Calculated properties

Formula & Space group & Method & K0 [GPa] & measured \\
\hline
Be2Co2H & #123 & r²SCAN & 201 & - \\
MnFeXeF8 & P2/m & r2SCAN+rVV10 & 20 & - \\
V2SiS4 & Fd-3m & r²SCAN & 98 & - \\
ScTiVN3 & Imm2 & r²SCAN & 249 & - \\
PbHfSe3 & Pnma & r2SCAN+rVV10 & 34 & - \\
Be9BO9N & Cm & r²SCAN & 237 & - \\
CsRbSc6In6N2O4F40 & #2 & r²SCAN & 23 & - \\
InY2Li3F12 & #13 & r²SCAN & 69 & - \\
RhRe6B & #187 & r²SCAN & 371 & - \\
Fe2Nb4Ge & #65 & r²SCAN & 176 & - \\
Th4AgAs3 & Pm-3m & r2SCAN+rVV10 & 100 & - \\
TiNb4S8 & R3m & r²SCAN & 92 & - \\
Fr2SrCdAt6 & I4/m & r2SCAN+rVV10 & 18 & - \\
Rb3SeS2 & #150 & r2SCAN+rVV10 & 19 & - \\
La3AlO & Pm-3m & r2SCAN+rVV10 & 73 & - \\
Mg2SiO4 & #55 & r²SCAN & 190 & Mg2SiO4 (forsterite, Pnma): bulk modulus = 128.2 GPa (298 K, adiabatic, Voigt-Reuss-Hill average) \\